wurtzite ZnS containing 8.33 at.% cadmium relative to total cations, stress-free, one quasi-random Zn44Cd4S48 cell; PBEsol (remark: not checked against measurements); piezoelectrically stiffened longitudinal sound velocity along the c axis 5.79 km/s